Calculated properties

HSE06 gives orthorhombic Ta5V5Ru2 in Pmma ((2+2) SL) a formation enthalpy of -0.2 eV/atom.